{"compound": "TiMo2Se6 (titanium molybdenum selenide)", "space_group": "P3m1, no. 156", "system": "neutral Mo-site vacancy (V_Mo) (site 1 of 2), 36-atom simulation cell, with respect to the elemental phases", "method": "r2SCAN+rVV10", "E_f [eV]": 5.56}
{"compound": "Ba2Ca2CoMnN4", "space_group": "Cm, no. 8", "method": "r²SCAN", "largest local magnetic moment (spin contribution) [μB]": 1.914}
{"compound": "Y-Sc-Ag compound YScAg4", "space_group": "Cmmm, no. 65", "system": "(100) facet, 7.6-Å-thick slab", "method": "GGA-PBEsol", "workfunction [eV]": 3.83}
{"compound": "Rh6Ni5", "space_group": "P-1", "method": "HSE", "remark": "doubtful", "magnetization M [Bohr magnetons per atom]": 0.89}
{"compound": "V-Pt-Ag compound V2Pt9Ag", "space_group": "P4/mmm, no. 123", "method": "v2-sregTM", "density of electronic states g(E) within roughly 0.4 eV on either side of the Fermi level [states/eV per atom]": 0.906, "near-EF spin polarization [%]": 28.90, "largest local magnetic moment (spin contribution) [μB]": 0.931}
{"compound": "CoOsF6 (cobalt osmium fluoride)", "space_group": "R-3, no. 148", "system": "(11-20) facet, 13.0-Å-thick slab", "method": "vdW-DF2", "remark": "doubtful", "largest local magnetic moment (spin contribution) [μB]": 2.886}
{"compound": "V3C (vanadium carbide)", "space_group": "Pmmn, no. 59", "method": "GGA-PBEsol", "density of electronic states g(E) within roughly 0.2 eV on either side of the Fermi level [states/eV per atom]": 0.598, "isotropic shear modulus μ (Hill approximation) [GPa]": 111.9, "E_Hill [GPa]": 287.5, "polycrystalline Poisson's ratio ν (Hill average)": 0.285, "speed of sound (longitudinal, polycrystalline) [km/s]": 7.831, "transverse elastic wave velocity in the polycrystal [km/s]": 4.296}
{"compound": "ZrAl2Si (zirconium aluminum silicide)", "space_group": "I4/mmm, no. 139", "method": "GGA-PBEsol", "formation enthalpy [eV per atom]": -0.52}